[GGA-PBEsol] CaMgAu2(10-10) in R-3m, d_slab = 9.4 Å: density of states N(E) averaged over approximately E_F ± 0.2 eV = 0.422 states/eV per atom
[N12] AgIn4SbSe8 in R3m, V_Se⁰ center (next to 3 In and 1 Sb), 28-atom supercell, referenced to the pure elements (remark: doubtful: it includes the strain energy of another functional's geometry): formation energy = 0.94 eV